ωB97X-D3(BJ) gives the activated complex in the gas-phase protolytic reaction between Ta(CH3)2(NH2)Cl2 and NH3 that yields Ta(CH3)(NH2)2Cl2 and CH4 (singlet reaction channel) a distance between the H and C atoms of the bond being made of 1.41 Å and a Mayer bond order of the incipient H···C bond of 0.45.
ωB97X-D3(BJ) gives the transition state of the gas-phase protolysis Co(EtCp)2 + HI → Co(EtCp)I + EtCpH (quartet path; EtCpH: 1-ethylcyclopentadiene) a distance between the H and C atoms of the bond being made of 1.80 Å and a Mayer bond order of the incipient H···C bond of 0.14.
ωB97X-D3(BJ) gives the product complex of the gas-phase protolysis Ni(EtCp)2 + CH3OH → Ni(CH3O)(EtCp) + EtCpH (triplet; EtCpH: 1-ethylcyclopentadiene) a r_H–C (bond formed during the reaction) of 1.10 Å and a hydrogen-carbon bond order from Mayer analysis for the bond that the reaction forms of 0.91.
ωB97X-D3(BJ) gives the product complex of the gas-phase protolysis Ir(EtCp)(CO)2 + HI → IrI(CO)2 + EtCpH (singlet; EtCpH: 1-ethylcyclopentadiene) a r_H–C (bond formed during the reaction) of 1.10 Å and a hydrogen-carbon bond order from Mayer analysis for the bond that the reaction forms of 0.95.
ωB97X-D3(BJ) predicts that the transition state of the gas-phase reaction Ru(dmpd)2 + C6H5OH → Ru(OC6H5)(dmpd) + Hdmpd (singlet path; second reactant: a molecular model of a phenolic hydroxyl; surface modeled: an oxidised carbon mask, or a resist; Hdmpd: 2,4-dimethyl-1,3-pentadiene, dmpd: 2,4-dimethylpentadienyl) has a distance between the H and C atoms of the bond being made of 1.37 Å and a Mayer bond order of the incipient H···C bond of 0.55.
ωB97X-D3(BJ) predicts that the product complex of the gas-phase protolysis Ni(EtCp)2 + HCl → Ni(EtCp)Cl + EtCpH (triplet; EtCpH: 1-ethylcyclopentadiene) has a r_H–C (bond formed during the reaction) of 1.10 Å and a hydrogen-carbon bond order from Mayer analysis for the bond that the reaction forms of 0.91.
ωB97X-D3(BJ) predicts that the product complex of the gas-phase protolysis MoHCp(CO)3 + N2H4 → MoH(NH2NH)(CO)3 + CpH (singlet spin state) has a r_H–C (bond formed during the reaction) of 1.10 Å and a hydrogen-carbon bond order from Mayer analysis for the bond that the reaction forms of 0.90.
ωB97X-D3(BJ) gives an intermediate of the gas-phase protolysis Ru(CH3)Cp(CO)2 + CH3OH → Ru(CH3O)Cp(CO)2 + CH4 (singlet, in which the incoming O or N is bound to a CO's carbon) a r_H–C (bond formed during the reaction) of 1.10 Å and a hydrogen-carbon bond order from Mayer analysis for the bond that the reaction forms of 0.94.
ωB97X-D3(BJ) predicts that the transition state of the gas-phase protolysis Sn(CH3)4 + CH3OH → Sn(CH3O)(CH3)3 + CH4 (singlet path) has a distance between the H and C atoms of the bond being made of 1.45 Å and a Mayer bond order of the incipient H···C bond of 0.46.
ωB97X-D3(BJ) predicts that the reactant complex of the gas-phase protolysis Pt(CH3)(NH2)2Cp + NH3 → Pt(NH2)3Cp + CH4 (singlet spin state) has a r_H–C (bond formed during the reaction) of 2.77 Å and a hydrogen-carbon bond order from Mayer analysis for the bond that the reaction forms of 0.00.